| Formula | Space group | Case | measured | Theory | Remark | Result |
|---|---|---|---|---|---|---|
| Na3HF2 | C2/m, monoclinic | (100)-oriented surface, 10.0 Å thick | - | PET-OMat-S (machine-learned potential) | - | surface energy 0.5 J/m² |
| ordered InAs0.75Sb0.25 | P3m1, trigonal | (11-20)-oriented surface, 11.1 Å thick | - | HSE06 | - | electron affinity 4.1 eV |
| WC-type molybdenum phosphide | - | (11-20)-oriented surface, 6.5 Å thick | - | optB86b-vdW | doubtful: it includes the strain energy of another functional's geometry | surface energy 2.7 J/m² |
| Pd2LaGe2 | I4/mmm, tetragonal | - | a = 4.338, c = 10.063 Å (CeAl2Ga2 type) | PBEsol | - | lattice constant a 4.337 Å; lattice constant c 10.09 Å; density 8.700 g/cm³; mean distance to the nearest neighbour 2.666 Å; shortest distance between two atoms 2.493 Å |
| TaWMo2Se8 | Pmm2 | neutral Ta-on-Mo antisite (site 2 of 2), 24-atom cell | - | PBE+D3(BJ) | doubtful | density of states within about 0.4 eV of the Fermi level 0.402 states/eV per atom |
| BiSbSeTe2 | - | Zn_Sb defect in a sheet, Zn doping level: 25% | - | r2SCAN+D3(BJ) | doubtful: the moment doesn't fit the electron count, so bands are partly filled on this k-mesh | net spin moment of the cell 0.786 μB; largest spin moment on one atom 0.058 μB |
| ordered Cs2Sb1.5As0.5P | Cm, monoclinic | - | - | LDA | - | mean electron effective mass 0.61 electron masses |
| ordered Hf0.25Zr0.75S2 | P-3m1, trigonal | - | - | HSE06@PBE | - | computed band gap 1.6 eV |